Computed values

With r2SCAN, we obtain for TbPd₅In₂ (I4/mmm, #139) a K0 of 135 GPa.

Calculations on KSrTa₂O₆ (P4/mmm, #123) with PBEsol yield a K0 of 202 GPa.

Calculations on AlTi₄N₃ (P6₃/mmc, #194) with PBEsol yield a K0 of 212 GPa. Measurements on it find a bulk modulus of 185 GPa (sound velocities).

With r2SCAN, we obtain for Lu12OsTa3O28 (C2) a K0 of 161 GPa.